Computed values

W2C in P-31m, Cl_i diffusion by RPBE on rescaled r2SCAN geometries (remark: not checked against measurements; reaching this path from the most stable site may cost more; by separate channels that join only at a higher energy) => migration barrier for diffusion within the (001) plane (without zero-point energy) 1.01 eV, migration barrier for diffusion within the (001) plane (with zero-point energy from r2SCAN) 1.00 eV
TiAl3 in I4/mmm, I_i diffusion, at rest I takes a site of Al and pushes that atom out by RPBE on rescaled r2SCAN geometries (remark: not checked against measurements; the lowest interstitial has a host atom off its site, which may take a high barrier to reach; a lower, broken-up form of the interstitial isn't counted; the small cell strains the saddle, raising its energy; a lower path may have been missed; reaching this path from the most stable site may cost more) => migration barrier for diffusion within the (001) plane (without zero-point energy) 2.11 eV, migration barrier for diffusion within the (001) plane (with zero-point energy from r2SCAN) 2.10 eV